compound, symmetry, theory, theoretical band gap [eV]
RbSO4F, P-1, r2SCAN+rVV10, 3.51
K4CaZnO4, I222, hybrid DFT (HSE06), 3.62
NaAlMoO4F2, P21/c, hybrid DFT (HSE06), 5.59
trigonal Hg3SiSe2F6, "P-3m1, No. 164", GW (G0W0@r2SCAN), 5.06
In(NO3)2F, C2/m, r2SCAN+rVV10, 3.82
cubic Cs2TlBiF6, "Fm-3m, No. 225", hybrid DFT (HSE06), 3.76
orthorhombic Li5TaS4Br2, "Amm2, No. 38", hybrid DFT (HSE06), 3.44
monoclinic CsAlTe2, "C2/c, No. 15", hybrid DFT (HSE06), 2.78
hexagonal MoCrCoP3, "P63mc, No. 186", DFT (r2SCAN), 0.00
triclinic TaNbO2Br4, "P1, No. 1", hybrid DFT (HSE06), 1.74
trigonal Bi2InPSe3, "P3m1, No. 156", rev-vdW-DF2, 0.54
Cd2AlSbSe2, Pmn21, hybrid DFT (HSE06), 1.05
ThMgAsN, P4/nmm, DFT (r2SCAN), 1.46
triclinic BiAlB2S6, "P1, No. 1", hybrid DFT (HSE06), 2.69
Bi3SbTe2Se4, R3m, hybrid DFT (HSE06), 1.03
orthorhombic Na7TaAs4, "Pmn21, No. 31", hybrid DFT (HSE06), 1.87
orthorhombic MoRe3Al2B4, "Amm2, No. 38", hybrid DFT (HSE06), 0.00
orthorhombic BaTl4As2, "Cmmm, No. 65", r2SCAN+rVV10, 0.00
tetragonal LaYO2I2, "P4mm, No. 99", r2SCAN+D4, 3.76
tetragonal LiCu3Be2, "P4/mmm, No. 123", DFT (r2SCAN), 0.00
monoclinic Rb2CO3, "P21/c, No. 14", DD-r2SCANH with spin-orbit coupling, 8.17
hexagonal LiAlSi, "P-6m2, No. 187", DFT (r2SCAN), 0.00
rhombohedral (NO)(PF6), "R3, No. 146", optB86b-vdW, 1.63
rhombohedral NaAuCd4As2, "R-3m, No. 166", DFT (r2SCAN), 0.00